Task: estimate the DD-PBE0 on HSE06 geometries result for the (Li_i–N_O) defect complex in m-hafnia (charge +1, spin 1/2, on the O site with 3 Hf at a mean 2.08 Å, about C1 symmetry, nucleus: Li with 4 O at 1.81 to 2.27 Å, 1 N at 2.11 Å and 3 Hf at 2.46 to 2.75 Å, part of the defect, 2.11 Å from the atom with the most spin) (remark: this charge is never the stable one).
Answer: isotropic ⁷Li hyperfine coupling a -1.17 MHz, axial ⁷Li hyperfine coupling b (A∥ = a + 2b) 2.31 MHz, quadrupole coupling eQVzz/h of ⁷Li 0.24 MHz and net spin on the atom (in its Voronoi cell) 0.002 electrons